Computed values

## trigonal CoNiCl6 (space group P-31m), +3% [0001] uniaxial strain, lateral dimensions fixed
rev-vdW-DF2 results
remark: doubtful: the average over energy may be far from the value at the Fermi level itself, and can even change the other way
density of electronic states g(E) within roughly 0.2 eV on either side of the Fermi level: 0.503 states/eV per atom

## cubic W3Pt (space group Pm-3n)
HSE06 hybrid DFT results
density of electronic states g(E) within roughly 0.2 eV on either side of the Fermi level: 0.763 states/eV per atom
Hill-averaged shear modulus GH: 97.52 GPa
VRH Young's modulus: 266.0 GPa
C11: 628.2 GPa
C12: 174.6 GPa
C44: 50.89 GPa

## tetragonal CsFeSb (space group P4/nmm)
DFT (PBEsol) results
density of electronic states g(E) within roughly 0.2 eV on either side of the Fermi level: 1.182 states/eV per atom
maximum local spin moment: 2.208 μB

## TiPt2Al5 (space group P2/m)
DFT-LDA results
density of electronic states g(E) within roughly 0.2 eV on either side of the Fermi level: 0.557 states/eV per atom

## Pd3TeSe5 (space group R3)
HSE06 hybrid DFT results
density of electronic states g(E) within roughly 0.2 eV on either side of the Fermi level: 0.285 states/eV per atom

## Hf3GaC (space group Pm-3m)
TPSS results
density of electronic states g(E) within roughly 0.2 eV on either side of the Fermi level: 0.456 states/eV per atom

## orthorhombic Si2CSn (space group Pmm2), at 4.5 GPa
DFT (PBEsol) results
remark: doubtful: the average over energy may be far from the value at the Fermi level itself, and can even change the other way
density of electronic states g(E) within roughly 0.2 eV on either side of the Fermi level: 0.407 states/eV per atom

## tetragonal Zr2TiGa3 (space group P4/mmm)
WC results
density of electronic states g(E) within roughly 0.2 eV on either side of the Fermi level: 0.944 states/eV per atom

## Y2Ta2Rh3 (space group R-3m)
DFT (PBEsol) results
density of electronic states g(E) within roughly 0.2 eV on either side of the Fermi level: 0.833 states/eV per atom

## orthorhombic Ru3Cu4Co (space group Amm2)
DFT (PBEsol) results
remark: doubtful: it relaxed to a cell whose proportions differ from the given one's by over 8%
density of electronic states g(E) within roughly 0.2 eV on either side of the Fermi level: 1.022 states/eV per atom

## Heusler FeCo2Ge (space group Fm-3m)
PBEsol+SOC results
density of electronic states g(E) within roughly 0.2 eV on either side of the Fermi level: 1.140 states/eV per atom
maximum local spin moment: 2.762 μB
largest single-atom μ_orb (magnitude): 0.071 μB

## ErCoAlGa (space group Cmc21)
DFT (PBEsol) results
density of electronic states g(E) within roughly 0.2 eV on either side of the Fermi level: 2.010 states/eV per atom
spin polarisation of the electronic states near the Fermi level: -71.70 %
maximum local spin moment: 2.572 μB